DFT results

With r2SCAN+rVV10 on rescaled rev-vdW-DF2 geometries, we obtain for the (110) face of rhodium with one oxygen atom incorporated substitutionally in its first atomic layer (relaxed O position: off-site) (remark: the same calculation in rev-vdW-DF2 missed its lab check on pure metals) a reaction energy for substituting O for Rh, consuming H$_2$O(g) and releasing H$_2$(g) and Rh(s) of 1.18 eV and an E$_{seg}$ (vs. equivalent site 5.2 Å deep, negative when this site is preferred) of -2.32 eV.

With HSE06, we obtain for the O-P pair (O$_{\mathrm{i}}$–P$_{\mathrm{Si}}$) in 4H-SiC (4H, charge state 0, S = 1/2, hexagonal Si site, approximately Cs symmetry) (remark: this charge is never the stable one) an integrated spin density summed over all C sites of 0.34 electrons, an integrated spin density summed over all O sites of 0.02 electrons, an integrated spin density summed over all P sites of 0.30 electrons and an integrated spin density summed over all Si sites of 0.34 electrons.

With PBEsol on HSE06 geometries, we obtain for an O vacancy (charge 0; 0.4 Å into the amorphous Al2O3 from the interface; nearest its centre are Al at 1.6 Å, In at 2.0 Å and O at 2.2 Å) in a stack of a-Al$_2$O$_3$-coated a-InGaZnO$_4$ (remark: atoms' shifts narrowly missed their lab check; one small model of the interface; includes a wider rearrangement of the stack) a defect-induced O 1s BE shift in the initial-state approximation (one atom, 2.6 Å from the defect center) of -0.49 eV, a defect-induced O 1s BE shift in the initial-state approximation (one atom, 2.7 Å from the defect center) of 0.20 eV, a defect-induced O 1s core-level binding energy shift (initial-state approximation, single atom at 2.9 Å from the defect centre, lower-valued of 2 groups there) of 0.10 eV, a defect-induced O 1s XPS binding energy shift in the initial-state approximation for the one atom of the higher-valued of 2 types located 2.9 Å from the center of the defect of 0.16 eV, a defect-induced O 1s BE shift in the initial-state approximation (one atom, 3.0 Å from the defect center) of -0.07 eV and a defect-induced O 1s core-level binding energy shift (initial-state approximation, single atom at 3.1 Å from the defect centre, lower-valued of 2 groups there) of -0.33 eV.

Calculations on CoCp(CO)2 adsorbed on bare rutile SnO2(110) (molecular adsorbate, areal density 0.78 nm⁻²) with r2SCAN+rVV10 yield an E$_{def}$,surf of 1.72 eV, a deformation energy of the adsorbate of 1.71 eV, an adsorbate-slab interaction energy, excluding deformation energies of -5.23 eV and an E$_c$^nl contribution to E$_{ads}$ of -0.68 eV.

With ωB97M-V//ωB97X-D3(BJ), we obtain for gaseous TaF5(NCMe) (name: (acetonitrile)pentafluorotantalum) a F 2p contribution to the hole orbital after ionisation without geometry relaxation of 85 %, a N 2p contribution to the hole orbital after ionisation without geometry relaxation of 7 %, a C 2p contribution to the hole orbital after ionisation without geometry relaxation of 5 % and an RMS radius of the orbital vacated by vertical ionization of 2.1 Å.

Calculations on a single Ti adatom on TiN(111) with 1 ML of O occupying the sites of the next N layer with transition-state theory on RPBE with r2SCAN+rVV10's prefactor (remark: the same calculation in r2SCAN+rVV10 missed its lab check on barriers; an idealized termination) yield a hopping rate per path in the easiest direction at 25 °C of 6e-09 s⁻¹, a hopping rate per path in the easiest direction at 100 °C of 0.00011 s⁻¹, a hopping rate per path in the easiest direction at 250 °C of 8.1 s⁻¹ and a hopping rate per path in the easiest direction at 400 °C of 4100 s⁻¹.

Calculations on the first transition state in the aqueous cleavage of the Si-O bond of Si(OH)3-OPO(OH)2 (a cluster model of phosphosilicate glass) by HF2⁻ (3 further explicit waters, etchant at 1 mol/L, associative path; at this point: Si-F forms and 2 H transfers) with B3LYP-D4/C-PCM yield a length of the Si–O bond to the leaving group of 1.659 Å, an imaginary-mode frequency ν$_i$ (magnitude) of 193 1/cm, a length of the forming Si–F bond of 2.230 Å and an angle between the incoming and leaving groups at the reaction center of 84 degrees.

Calculations on Pb substituting for Al at the (111) coherent twin boundary in Al (Fm$\bar{3}$m) with r2SCAN (VASP) yield a lead Bader net charge at the nearest site to the fault plane of -1.0 e, a minimum Pb–Al separation for the site nearest the fault plane of 2.924 Å, a distance of the Pb atom from its nominal position when occupying the site nearest the fault plane of 0.00 Å, a lead Bader net charge away from the fault (bulk-like site) of -1.0 e, a shortest nearest-neighbour distance d(Pb–Al) at a site remote from the fault of 2.924 Å and an off-center displacement of Pb far from the fault of 0.00 Å.

Calculations on Sc$_2$Ni (Fd$\bar{3}$m) (cell and coordinates from the r²SCAN meta-GGA) with r2SCAN + Boltzmann transport with a constant mean free path (remark: this method missed its lab check; the bands' parts of the mean Hall coefficient nearly cancel, so unequal scattering could change even its sign) yield an apparent charge-carrier density from the modulus of the mean Hall constant at 295 K of 3.64 ×10²² cm⁻³ and a Hall mobility μ$_H$ at 295 K per nanometer of mean free path of 0.460 cm² V⁻¹ s⁻¹.

With r²SCAN, we obtain for tetragonal (P42/nmc) HfO$_2$ co-doped with 3.12 at.% Y and 3.12 at.% Nb (cation basis) (stress-free, Hf$_{30}$YNbO$_{64}$ SQS supercell, one configuration) (remark: the same calculation in r2SCAN+rVV10 missed its lab check) a ΔE vs. Pca2_1 of 69.2 meV per formula unit.

With r²SCAN, we obtain for AlN (P6$_3$mc) (WZ, (0001)[1$\bar{1}$00] shear loading, other σ$_{ij}$ = 0) a small-strain shear modulus of 124 GPa.

Calculations on an O atom (neighbours Ga at 1.90 Å (which has 4 O), Ga at 1.96 Å (4 O), In at 2.27 Å (5 O), In at 2.32 Å (5 O); 2.5 Å from the defect) at an O vacancy (charge +2; the missing O was bonded to 1 In and 2 Ga; nearest metals In at 2.1 Å, Ga at 2.2 Å, Ga at 2.3 Å, Ga at 2.7 Å and Ga at 3.2 Å) in amorphous In-Ga oxide (In:Ga = 1:1) (1 eV broadening, energy scale calibrated to ZnO's measured peak) with LAK with a full core hole on r2SCAN geometries (remark: such values missed their lab check; a learned potential made the glass; includes a lasting rearrangement of the glass) yield an O K-edge absorption onset at a cross section of 0.25 Mb of 532.45 eV, an E$_{centroid}$ (O K-edge XAS, 528–548 eV) of 538.44 eV, an O K-edge XANES peak energy (peak 1 of 2) of 534.7 eV and a position of the 2nd of 2 oxygen K-edge absorption peaks of 538.8 eV.

With r2SCAN ΔSCF on r2SCAN+rVV10 geometries, we obtain for an N atom (in N2; bonded to N) of reacted N2O (split into N2 (on Co) and O (on Co)) on Co(0001) (clean surface) (adsorption density 1.19 nm⁻²) (remark: not checked against measurements; other products may be lower) a core-level N 1s binding-energy shift (relative to N bonded to N and O in gaseous N2O, after adding the adsorbate-free surface's work function) of -8.68 eV, an initial-state part of the N 1s shift (relative to N bonded to N and O in gaseous N2O, after adding the adsorbate-free surface's work function) of -3.43 eV and a final-state (screening) part of the N 1s shift (relative to N bonded to N and O in gaseous N2O, after adding the adsorbate-free surface's work function) of -5.25 eV.

Calculations on iodoethane adsorbed on bare W(110) (1.13 nm² cell) with transition-state theory on r2SCAN+rVV10 yield an activation energy for molecular desorption from the Arrhenius equation at 250 °C of 1.47 eV, a log10 of the desorption prefactor of the molecularly adsorbed species in s⁻¹ at 250 °C of 16.3, a common logarithm of k$_{des}$ in s⁻¹ for the molecularly adsorbed species leaving intact at 150 °C of -1.2, a common logarithm of k$_{des}$ in s⁻¹ for the molecularly adsorbed species leaving intact at 250 °C of 2.2, a common logarithm of k$_{des}$ in s⁻¹ for the molecularly adsorbed species leaving intact at 350 °C of 4.4 and a common logarithm of k$_{des}$ in s⁻¹ for the molecularly adsorbed species leaving intact at 450 °C of 6.0.

With harmonic transition-state theory on optB88-vdW//rev-vdW-DF2, we obtain for the reaction SiHCl3* → SiCl3* + H* on Si-terminated Mo3Si(110) (remark: the same calculation in rev-vdW-DF2 missed its lab check on barriers; the saddle is mainly another motion than the bond's breaking) a log10 of the forward rate constant in s⁻¹ at 200 °C of 11.9, a log10 of the forward rate constant in s⁻¹ at 300 °C of 11.9, a log10 of the forward rate constant in s⁻¹ at 400 °C of 11.9, a log10 k$_b$ (s⁻¹ per site, unit coverages) at 300 °C of 5.7 and a common logarithm of the reaction probability per molecule striking the surface from the gas at 300 °C of -0.1.

Calculations on SiHI3 adsorbed on Si-terminated ZrSi2(021) (axes c < a < b) with detailed balance with unit sticking on rev-vdW-DF2 (remark: this method missed its lab check on binding energies; some starts fell apart, so it may be short-lived) yield a log10 of the desorption rate constant in s⁻¹ at 200 °C of 9.0, a log10 of the desorption rate constant in s⁻¹ at 300 °C of 10.3 and a log10 of the desorption rate constant in s⁻¹ at 400 °C of 11.2.

Calculations on gas-phase HCl activation by Ru(CO)$_3$ through oxidative addition to yield RuHCl(CO)$_3$ with PBE0-D3(BJ)//ωB97X-D3(BJ) (remark: the same calculation in ωB97M-V missed its lab check on transition metals' reaction enthalpies) yield a H(products) − H(reactants) at 298 K of -199.7 kJ mol⁻¹.

With r2SCAN+rVV10//rev-vdW-DF2, we obtain for CCHCH$_2$CCCHCHC* dissociation to CCHCHCCCH$_2$CC* + H* at the (211) surface of iridium (remark: not checked against measurements) a reaction energy for separately adsorbed reactants and products of 0.20 eV.

Calculations on Ta on the Co site (Ta$_{\mathrm{Co}}$) in fluorite-type CoSi$_2$ (Fm$\bar{3}$m) with r²SCAN (remark: not checked against measurements) yield a relaxation volume ΔV$_{rel}$ of 13.1 Å3, a minimum dE_f/dε over defect orientations for biaxial tensile strain in the (001) plane of -386 meV/%, a maximum dE_f/dε over defect orientations for biaxial tensile strain in the (001) plane of 1 meV/%, a lowest slope of formation energy vs. tensile strain among defect orientations, uniaxial stress along [100] of -120 meV/% and a dE_f/dε for uniaxial stress ∥ [100] (ε > 0 in tension, max. over orientations) of 121 meV/%.

Calculations on Ti(OiPr)4 adsorbed on β-Si3N4(0001) with 6.0 OH and 6.0 NH per nm² (molecular adsorbate, areal density 0.67 nm⁻²) with r2SCAN+rVV10 (remark: the surface is metastable, as it has a lower form) yield a minimum H-bond length, surface O-H···O (H···acceptor distance) of 1.80 Å, a largest change in titanium-oxygen bond length on adsorption of -0.033 Å and a largest change in carbon-oxygen bond length on adsorption of 0.023 Å.

Calculations on the gas-phase reaction Zr(N(CH3)2)4 + cyclo[NHSiH2NHSiH2] → Zr(NHSiH2NHSiH2N(CH3)2)(N(CH3)2)3 (second reactant: a molecular model of a silazane ring of two Si; surface modeled: silicon nitride) with ωB97X-D3(BJ) (remark: a structure keeps a stray imaginary mode) yield a ΔS$_{TS}$ (298 K, 1 bar, singlet, step 2 of 2, vs. separated reactants) of -227.1 J/(mol K) and a vibrational zero-point term in H(TS) − H(separated reactants) for elementary step 2 of 2 along the singlet route of 15.8 kJ mol⁻¹.

Calculations on the Si-Ge pair (Si$_{\mathrm{In}}$–Ge$_{\mathrm{In}}$) in cubic In$_2$O$_3$ (charge +2, on the In site with 6 O at 2.13 to 2.23 Å, atom: Si with 4 O at 1.66 to 1.70 Å, part of the defect) with r2SCAN ΔSCF (remark: such values missed their lab check; the frozen core may make Si's shifts 10 to 20% too large) yield a Si 2p BE shift referenced to the silicon-on-indium defect with charge +1 of -0.25 eV, an initial-state contribution to the Si 2p core-level shift relative to substitutional Si on the In site in charge state +1 of -0.56 eV and a final-state contribution to the Si 2p core-level shift relative to Si on the In site in charge state +1 of 0.31 eV.

Calculations on the reaction MoH(CO)2* → MoH(CO)* + CO* on Mo(110) with harmonic transition-state theory on r2SCAN+rVV10//rev-vdW-DF2 (remark: the same calculation in rev-vdW-DF2 missed its lab check on barriers) yield a log10 of the forward rate constant in s⁻¹ at 200 °C of 7.6, a log10 of the forward rate constant in s⁻¹ at 300 °C of 8.6, a log10 of the forward rate constant in s⁻¹ at 400 °C of 9.3 and a log10 k$_b$ (s⁻¹ per site, unit coverages) at 300 °C of 11.0.

Calculations on the reaction Ru(chd)(CO)3* → Ru(CO)3* + chd* on Ru(10-15) (chd: 1,3-cyclohexadiene) with rev-vdW-DF2 (remark: it probably has a faster way to split; DFT didn't follow the whole path) yield a TS Ru···C distance (bond cleavage) of 2.18 Å, a ν‡ (magnitude of the imaginary frequency, fixed slab) of 50 1/cm, a Q$_{ads}$^TS (Bader, net) of -1.68 e and a zero-point energy contribution to the forward activation barrier of -0.12 eV.

Calculations on an adlayer of atomic Ti on Si/Ti-terminated Ti5Si3(0001) (1.44 nm² cell) with optB88-vdW//rev-vdW-DF2 (remark: not checked against measurements; lies above a mixture of thinner and denser layers in rev-vdW-DF2; its magnetic state may differ from rev-vdW-DF2's; the program warned about an electronic state) yield a mean formation energy per adsorbate under Ti-rich conditions (μ_Ti of the bulk solid) at 12.5 nm⁻² of 0.10 eV.

Calculations on an O atom (bonded to 1 Ga and 2 Zn; 2.67 Å from the defect) at interstitial H (charge -1; as H on metal; nearest metals Zn at 1.8 Å, In at 1.9 Å, Zn at 2.5 Å, In at 3.4 Å and Zn at 3.5 Å) in InGaZnO$_4$ (amorphous, quench rate = 3 K/ps) with r²SCAN (remark: not checked against measurements; a learned potential made the glass; usually not the lowest form at this charge; includes a lasting rearrangement of the glass; without the cell's charged background, about 0.2 eV higher per unit of positive charge; with the core hole its sign may differ) yield an initial-state ΔBE(O 1s) vs. the O mean in the defect-free film of 0.14 eV and an O 1s BE shift (initial state only, same atom, defective minus pristine) of 0.01 eV.

With PBE0-D3(BJ)//ωB97X-D3(BJ), we obtain for the gas-phase dissociation WF5(OSiMe3) → WF4(OSiMe3) + F (remark: not checked against measurements) a 0 K bond dissociation energy of 4.96 eV.

Calculations on B on Ge's site next to a vacancy of Ge in diamond-cubic Ge (Fd-3m) (at the measured lattice, charge 0, spin 1/2, about Cs symmetry, nucleus: Ge with 4 Ge at 2.45 to 2.47 Å, 2.47 Å from the atom with the most spin, mean of 2 alike) with DD-PBE0 on HSE06 geometries (remark: sensitive to the k-mesh) yield a spin-up minus spin-down electron count in the atom's Voronoi cell of 0.045 electrons.

Calculations on the gas-phase reaction Bi(iBu)3 → Bi(iBu)2 + iBu with ωB97M(2)//PBE0-D3(BJ) (remark: not checked against measurements) yield a ΔH$_{diss}$(298 K) of the bond of 212.3 kJ mol⁻¹.

With HSE06 on r2SCAN+rVV10 geometries, we obtain for non-polar orthorhombic (Pbcn) Hf0.5Zr0.5O2 with Mo on 12.5% of the cation sites and compensating vacancies on 6.25% of the cation sites (stress-free, one quasi-random Zr14Hf12Mo4O64 cell) (remark: not checked against measurements) an energy of the highest filled state with respect to the polar Pca2_1 phase's, with the anions as the alignment reference of 0.05 eV and a ΔE$_C$ relative to the polar Pca21 phase (aligned at the anions) of 0.20 eV.

Calculations on one Ni atom on unsupported monolayer 1H-MoS$_2$ with a 21.8° tilt boundary of pentagon-heptagon pairs, S-S bonded with r2SCAN+rVV10 (remark: not checked against measurements; leaving the opening costs more) yield an energy barrier for passing through the monolayer from its lowest-energy site of 1.44 eV.

Calculations on the bond scission step c-[C(CH$_3$)(SiI$_3$)CHCHCHCH]* → c-[C(CH$_3$)(SiI$_2$)CHCHCHCH]* + I* on the Sc/Si termination of ScSi(010) (lattice constants c < a < b) with rev-vdW-DF2 (remark: this method missed its lab check; it probably has a faster way to split; no saddle, as the path falls straight to the products; a reactant or product has no intact minimum) yield a barrier along the proposed path, relative to the gas-phase reactant of -3.14 eV.